Simulation summary

gas-phase reaction Ru(chd)(CO)2 + SiF(OH)(OSiH3)2 → RuH(OSiF(OSiH3)2)(chd)(CO)2, second reactant: a molecular model of a silanol beside a fluoride; surface modeled: silica; chd: 1,3-cyclohexadiene | ωB97M-V//ωB97X-D3(BJ) (remark: not checked against measurements; the path may end in a higher isomer of the product) | molar reaction enthalpy Δ_rH at T = 298 K -49.2 kJ mol⁻¹ | ΔG_r at 1 bar and 100 °C 34.3 kJ mol⁻¹ | ΔG_r at 1 bar and 200 °C 57.2 kJ mol⁻¹ | ΔG_r at 1 bar and 300 °C 79.9 kJ mol⁻¹ | ΔG_r at 1 bar and 400 °C 102.6 kJ mol⁻¹
gas-phase reaction Ti(NEt2)4 → Ti(NEt2)3 + NEt2 | ωB97M(2)//PBE0-D3(BJ) (remark: not checked against measurements) | reaction enthalpy for bond cleavage at 298 K 335.4 kJ mol⁻¹
hydrogenated amorphous silicon carbide (a-SiC:H, 42 at.% H, Si40C44H60 cell), reaction Si-Si + H2O → Si-OH + H-Si of one molecule with one Si-Si bond, arithmetic mean across 3 typical bonds | r2SCAN+rVV10 (remark: barely checked against measurements; the glass is a bond-switching model; probably about 0.2 eV too low, to judge by coupled cluster on molecules; many such bonds gave no path) | energy of the activated complex relative to the free gas and the bare glass 2.53 eV | E_a (from the molecule's lowest state next to the bond) 2.81 eV
aqueous [MoO2(H3SiO4)(OH)(H2O)2], distorted octahedral, singlet, ligand bound by 1 O, protonated at O ×3; ligand, in any protonation state: silicate | B3LYP-D4/C-PCM with no outer waters | oxygen–hydrogen bond length for the most positive hydrogen 0.969 Å | zero-point vibrational energy 307.2 kJ mol⁻¹ | Mo coordination number 6